First-principles data

Within hybrid DFT (HSE06), AlVO4 [F-43m] is found to have a cell length a of 7.923 angstrom, a density of 1.895 g/cc and an avg. NN distance rNN of 1.696 angstrom. Hg3ZnS2Te2 [Amm2] was studied in r2SCAN+D3(BJ)-ATM, where its ΔHf equals -0.3 eV/atom.